First-principles data

Within HISS, CdInGaSe2Te2 (C2) (at 1 GPa) is found to have a computed band gap of 2.1 eV.

Within DFT (PBEsol), the Au-Ag compound Au₃Ag₄ (Immm) is found to have a heat of formation of -0.1 eV/atom.

indium gallium yttrium phosphide (InGaYP₃) (P6₃mc) was studied in HSE12, where its computed band gap equals 1.6 eV.

Within optB88-vdW, the Rh-Ag compound RhAg (Pm3̄m) is found to have a near-Fermi-level density of states (DOS, window half-width ≈ 0.2 eV) of 1.157 states/eV per atom, an average band velocity magnitude at E_F of 3.426 10⁵ m/s, a near-E_F spin polarization of -65.35 % and a highest spin magnetic moment among all atomic sites of 1.011 μB.

calcium tantalum oxide (Ca₃Ta₂O₈) (R3̄m) was studied in MACE-MPA-0 (machine-learned potential), where its V/N equals 15 Å^3/atom.

K2SrSnS4 (I-42m) was studied in r²SCAN+D3(BJ), where its static k value equals 9.

Nb2Pd (I4/mcm) (-2.4% biaxial strain in the (001) plane, other dimensions held) was studied in DFT (r2SCAN) (remark: without LO-TO splitting), where its highest-frequency Γ mode without LO–TO splitting equals 310 cm⁻¹.

Within DFT (r2SCAN), sodium manganese hydride (Na₃MnH₆) (R3̄) (biaxially strained by -3.6% in the (112̄0) plane) (remark: without LO-TO splitting) is found to have a highest-frequency Γ mode without LO–TO splitting of 1845 cm⁻¹.